Dy2O3 (dysprosium oxide) (Ia-3), As substituting for Dy, Wyckoff 8a site, 6-fold coordinated by O, mean neighbour distance 2.28 Å | r2SCAN meta-GGA | shortest As–O bond length, q = +2: 1.91 angstrom | off-centre displacement of the As atom at charge +2: 0.00 angstrom | shortest As–O bond length, q = 0: 1.86 angstrom | off-centre displacement of the As atom at charge 0: 0.37 angstrom
cubic Sc2O3, As interstitial | DD-RSH-CAM | shortest As–O bond length, q = +5: 1.82 angstrom | shortest As–O bond length, q = +3: 1.75 angstrom | shortest As–O bond length, q = +1: 2.04 angstrom
cubic SrTiO3, As interstitial | r2SCAN meta-GGA | shortest As–O bond length, q = +5: 1.68 angstrom | shortest As–O bond length, q = +3: 1.89 angstrom | shortest As–O bond length, q = -1: 1.86 angstrom
tetragonal BaTiO3 (P4mm), interstitial As | HSE06 hybrid DFT (remark: the perfect host is probably unstable at 0 K) | shortest As–O bond length, q = +5: 1.72 angstrom | shortest As–O bond length, q = +4: 1.80 angstrom | shortest As–O bond length, q = +3: 1.88 angstrom | shortest As–O bond length, q = -1: 1.76 angstrom
ZrO2 (zirconium oxide) (Pca21), As interstitial | r2SCAN meta-GGA (remark: this charge state isn't settled) | shortest As–O bond length, q = +5: 1.80 angstrom | shortest As–O bond length, q = +3: 1.74 angstrom | shortest As–O bond length, q = +1: 1.83 angstrom
ceria (CeO2) (Fm-3m), interstitial As | HSE06 hybrid DFT | shortest As–O bond length, q = +5: 1.72 angstrom | shortest As–O bond length, q = +3: 1.90 angstrom | shortest As–O bond length, q = +2: 1.92 angstrom | shortest As–O bond length, q = 0: 1.78 angstrom | shortest As–O bond length, q = -1: 1.81 angstrom
anatase TiO2 (I41/amd), interstitial As | r2SCAN meta-GGA | shortest As–O bond length, q = +5: 1.72 angstrom | shortest As–O bond length, q = +3: 1.81 angstrom
ordered Hf0.5Zr0.5O2 (Cmmm), As substituting for Zr | DD-RSH-CAM | shortest As–O bond length, q = +1: 1.85 angstrom | off-centre displacement of the As atom at charge +1: 0.00 angstrom | shortest As–O bond length, q = -1: 1.83 angstrom | off-centre displacement of the As atom at charge -1: 0.32 angstrom
ZnInGaO4 (R3m), As on Zn's site | DD-RSH-CAM (remark: this charge state isn't settled) | shortest As–O bond length, q = +3: 1.69 angstrom | off-centre displacement of the As atom at charge +3: 0.11 angstrom | shortest As–O bond length, q = +1: 1.80 angstrom | off-centre displacement of the As atom at charge +1: 0.10 angstrom
rhombohedral LiNbO3 (R3c), As interstitial | HSE06 hybrid DFT | shortest As–O bond length, q = -1: 1.92 angstrom
monoclinic HfO2 (P21/c), As on O's site, on the 4e site with 3 Hf + 1 O neighbours at a mean 2.19 Å | r2SCAN meta-GGA | shortest As–O bond length, q = +1: 2.01 angstrom | off-centre displacement of the As atom at charge +1: 1.31 angstrom | shortest As–Hf bond length, q = -1: 2.43 angstrom | off-centre displacement of the As atom at charge -1: 0.93 angstrom
Cu2O (Pn-3m), As on Cu's site | r2SCAN meta-GGA (remark: this charge state isn't settled) | shortest As–O bond length, q = +2: 2.03 angstrom | off-centre displacement of the As atom at charge +2: 0.03 angstrom